Simulation summary

HSE06-D3(BJ)//r²SCAN+rVV10 gives the etch step (*Si)GeH2F + HCl(g) → *SiH + GeH2ClF(g) (HCl breaking the last Ge-Si back bond) on hydrogen-terminated silicon (111) with one Si-H bond per top-layer atom (1.15 nm² slab model) (remark: its k-points omit Γ, so the gap may be too wide) a theoretical gap of the thin slab with its surface states (before the step) of 1.85 eV, a highest occupied level of the slab (before the step, relative to vacuum) of -5.49 eV, a lowest unoccupied level of the slab (before the step, relative to vacuum) of -3.63 eV, a theoretical gap of the thin slab with its surface states (at the transition state) of 1.85 eV, a theoretical gap of the thin slab with its surface states (after the step, with any gaseous product gone) of 1.85 eV and a highest occupied level of the slab (after the step, with any gaseous product gone, relative to vacuum) of -5.27 eV.
HSE06-D3(BJ)//r²SCAN+rVV10 predicts that the etch step (*O)SiF3 + HF(g) + H2O(g) → *OH + H2O(g) + SiF4(g) (HF breaking the last Si-O back bond, with H2O as the proton's relay; once the site has reacted with 2 HF) on a-SiO2 with a free-OH surface coverage of 1.4 groups/nm² (at the Si atom initially coordinated to three F at 1.56, 1.57 and 1.58 Å and one O at 1.59 Å, breaking the 1.59 Å bond, 1.45 nm² supercell) (remark: one patch of a glass that a learned potential made; one site of one small amorphous model; the surface is metastable, as it has a lower form) has a theoretical gap of the thin slab with its surface states (before the step) of 7.06 eV, a highest occupied level of the slab (before the step, relative to vacuum) of -9.25 eV, a lowest unoccupied level of the slab (before the step, relative to vacuum) of -2.19 eV, a theoretical gap of the thin slab with its surface states (after the step, with any gaseous product gone) of 7.05 eV, a highest occupied level of the slab (after the step, with any gaseous product gone, relative to vacuum) of -8.96 eV and a lowest unoccupied level of the slab (after the step, with any gaseous product gone, relative to vacuum) of -1.91 eV.
HSE06-D3(BJ)//r²SCAN+rVV10 gives the etch step *MgBr + HBr(g) → *MgBr-Br + H (on 1 O) (HBr splitting its H-Br bond; once the site has reacted with 1 HBr) on bare (100) surface of MgO (1.41 nm² slab model) a theoretical gap of the thin slab with its surface states (before the step) of 4.48 eV, a highest occupied level of the slab (before the step, relative to vacuum) of -6.69 eV and a lowest unoccupied level of the slab (before the step, relative to vacuum) of -2.21 eV.
HSE06-D3(BJ)//r²SCAN+rVV10 predicts that the etch step ClF3(g) → ClF2 (near the surface, with no covalent bond to it) + F (on 1 B), where the ClF2 is held as an anion (ClF3 breaking its Cl-F bond) on monolayer h-BN (1.35 nm² slab model) (remark: its electronic state is in doubt) has a theoretical gap of the thin slab with its surface states (with the products adsorbed) of 0.62 eV.